Compound	System	Method	Remark	Result
the reaction Al(N(CH3)2)2Br* → Al(N(CH3)2)2* + Br* on Al-terminated Al3Ta(110)	-	optB88-vdW//rev-vdW-DF2	this method puts whole depositions too far uphill	ΔE_rxn (species adsorbed separately) 0.60 eV
surface reaction CH3CHNCH3_ads → CH3CNCH3_ads + H_ads on single-crystal Cu(111)	-	RPBE//rev-vdW-DF2	not checked against measurements	ΔE_rxn (species adsorbed separately) 0.54 eV
a-SiO2 (4.1 OH/nm²)	reaction O-H* + Mo(cht)(CO)3 → O-Mo(CO)3(cht·H)* (Mo(cht)(CO)3 = tricarbonyl(cycloheptatriene)molybdenum) at a full inhibitor layer of butylphosphonic acid (bound by BuPO3H2 + OH* → PC4H10O3* + H2O; 3.4 per nm²), A = 1.45 nm² per cell	rev-vdW-DF2//r²SCAN+rVV10	not checked against measurements; one patch of a glass that a learned potential made; the slab has a lower form	ΔE, separated reactants → adsorbed products 1.45 eV
the reaction CH2NH* → CH2N* + H* on Si-terminated MnP-type RhSi(011) (axes b < a < c)	-	rev-vdW-DF2	not checked against measurements	ΔE_rxn (species adsorbed separately) 0.37 eV
Si0.5Ge0.5(100)(2×1) at 1 ML H coverage (one H on each dimer atom)	reaction Ge-H* + GeH4 → Ge-GeH3* + H2, A = 1.22 nm² per cell	optB88-vdW//r²SCAN+rVV10	not checked against measurements; one random arrangement of the alloy	ΔE, separated reactants → adsorbed products -0.55 eV; ΔE_rxn (separated reactants → separated products) -0.52 eV; byproduct desorption energy, E_des 0.03 eV
amorphous WO3 with 4.1 OH per nm² (a model of tungsten's native oxide)	reaction O-H* + Hf(NO3)4 → O-Hf(NO3)3* + HNO3, 1.46 nm² cell	rev-vdW-DF2//r²SCAN+rVV10	not checked against measurements; one patch of a glass that a learned potential made; the path is probably at a poor site	ΔE, separated reactants → adsorbed products -0.93 eV; ΔE_rxn (separated reactants → separated products) -0.84 eV; byproduct desorption energy, E_des 0.10 eV
amorphous SiO2 network averaging 1/6 OH group per Si atom (model stoichiometry Si36O75H6)	reaction Si-OH + H2 → Si-H + H2O of one molecule with one Si-OH bond, at a representative 1.61 Å Si–O bond, with the attacked Si coordinated by 4 O, and the leaving O by 1 H and 1 Si at 127° to that bond	r²SCAN+rVV10	this method missed its lab check on reaction energies; the glass is a bond-switching model	energy of reaction (referenced to the free gas and pristine glass, with the byproduct desorbed to the gas phase, negative when favorable) 1.22 eV
pristine W(110)	reaction HfCl4 → HfCl3* + Cl* at a full inhibitor layer of trichloro(propyl)silane (bound by Si(nPr)Cl3 → SiC3H7* + 3 Cl*; 1.3 per nm²), A = 1.48 nm² per cell	rev-vdW-DF2//r²SCAN+rVV10	not checked against measurements; the inhibitors move aside, over an unknown barrier	ΔE, separated reactants → adsorbed products -1.98 eV
surface reaction Al(acac)(ads) → Al(ads) + acac(ads) on Mo(321)	acac: acetylacetonate	r²SCAN+rVV10//rev-vdW-DF2	this method puts whole depositions too far uphill	ΔE_rxn (species adsorbed separately) -0.16 eV
cyclo[CH(SiH3)CHCHCHCH]* ⟶ (Cp)* + SiH3* on CoSi2(111) with Si termination	-	RPBE//rev-vdW-DF2	not checked against measurements	ΔE_rxn (species adsorbed separately) -0.60 eV
pristine Ru(0001)	reaction [C2H5O]* + Hf(NEtMe)4 → NEtMe* + [C2H5O]Hf(NEtMe)3 (Hf(NEtMe)4 = tetrakis(ethylmethylamido)hafnium) at a full inhibitor layer of ethanol (bound by EtOH → C2H5O* + ½ H2; 5.7 per nm²), less one molecule per cell,, A = 1.57 nm² per cell	optB88-vdW//r²SCAN+rVV10	not checked against measurements; the separated products may be too high	ΔE_rxn (separated reactants → separated products) 0.60 eV
Ge(100)-2×1:H, with a single H on every dimer atom	reaction Ge-H* + BCl3 → Ge-Cl* + BHCl2, A = 1.28 nm² per cell	rev-vdW-DF2//r²SCAN+rVV10	not checked against measurements	ΔE, separated reactants → adsorbed products -0.35 eV; ΔE_rxn (separated reactants → separated products) -0.11 eV; byproduct desorption energy, E_des 0.24 eV
hydrogenated amorphous silicon carbonitride (SiCN:H) with 39% H (modelled as Si36N22C28H54)	reaction Si-C + HBr → Si-Br + H-C of one molecule with one Si-C bond, at one 1.92 Å bond picked for a low transition state, with the attacked Si bonded to 2 N and 2 C, and the leaving C to 1 H and 3 Si at angles of 93°, 102° and 146° to the bond	r²SCAN+rVV10	this method missed its lab check on reaction energies; the glass is a bond-switching model	net reaction energy E_rxn (reference: molecule in vacuum and empty glass matrix, negative values favorable) -0.99 eV
PtF6(ads) → PtF5(ads) + F(ads) on Si-terminated PtSi(011) (axes b < a < c)	-	rev-vdW-DF2	this method puts whole depositions too far uphill	ΔE_rxn (species adsorbed separately) -2.50 eV
a-Ta2O5 (4.7 OH/nm²)	reaction O-H* + HfCp2Cl2 → O-Hf(C5H5)2Cl* + HCl (HfCp2Cl2 = dichlorobis(cyclopentadienyl)hafnium), A = 1.27 nm² per cell	ωB97M-V//r²SCAN+rVV10	not checked against measurements; one patch of a glass that a learned potential made; the slab has a lower form	ΔE, separated reactants → adsorbed products -0.98 eV; ΔE_rxn (separated reactants → separated products) -0.60 eV; energy of the separated products relative to the separated reactants, with surface annealing -0.72 eV; byproduct desorption energy, E_des 0.38 eV
model native oxide of Cu: Cu2O(100), bridging OH coverage 5.6 per nm²	reaction O-H* + Mo(cht)(CO)3 → O-Mo(CO)3(cht·H)* (Mo(cht)(CO)3 = tricarbonyl(cycloheptatriene)molybdenum), A = 1.43 nm² per cell	HSE06-D3(BJ)//r²SCAN+rVV10	not checked against measurements	ΔE, separated reactants → adsorbed products -0.44 eV